DFT results

| crystal | space group | system | functional | remark | result |
|---|---|---|---|---|---|
| orthorhombic Sr3Zn2Sn2 | No. 71 | (100) surface plane, 11.4-Å-thick slab | PBEsol | - | specific surface energy 0.85 J/m2 |
| CaAg2Ga | R-3m | (10-10) surface, 6.5 Å film | r2SCAN | - | WF 3.33 eV |
| orthorhombic VCrB2 | No. 38 | W_V defect, substituted fraction x = 1/7 | r2SCAN+SOC | - | D(E) averaged from about 0.4 eV below to about 0.4 eV above EF 0.508 states/eV per atom |
| Cu2SiSe4 | I-42m | (101) surface, 4.7 Å film | r2SCAN+SOC | - | D(E) averaged from about 0.2 eV below to about 0.2 eV above EF 1.019 states/eV per atom |
| monoclinic V2W2B3C | No. 8 | - | PBEsol | - | D(E) averaged from about 0.4 eV below to about 0.4 eV above EF 0.464 states/eV per atom |
| monoclinic Ca2LaSbO6 | No. 14 | (001) surface plane, 12.3-Å-thick slab | HISS+SOC | doubtful: it includes the strain energy of another functional's geometry | specific surface energy 1.47 J/m2 |
| trigonal Mg3Pd4Al2 | No. 164 | (0001) surface plane, 8.4-Å-thick slab | r2SCAN+rVV10 | - | WF 3.35 eV |
| ε-indium(II) selenide | - | Sc_Se defect (site 2 of 2), substituted fraction x = 1/16 | rVV10 | doubtful | net μ_spin per cell 0.333 μB; max. atomic spin moment ms 0.133 μB |
| trigonal Rb2LiCrI6 | No. 164 | (10-10) surface plane, 6.8-Å-thick slab | r2SCAN+SOC | - | max. atomic spin moment ms 3.210 μB |
| cubic aluminium orthovanadate | No. 216 | P_O defect, substituted fraction x = 1/16 | PBEsol | - | unit-cell parameter a 7.826 Å; average distance from the dopant site to its 2 nearest neighbors 2.324 Å; ΔV_atom/V_atom -5.128 % |
| tetragonal Yb2MnSe4 | No. 141 | Cr_Mn defect, substituted fraction x = 1/4 | r2SCAN | doubtful | ΔE_sub 1.27 eV |
| monoclinic ZrMoWO8 | No. 8 | - | HSE06 | - | median optical transition energy E_med 7.989 eV |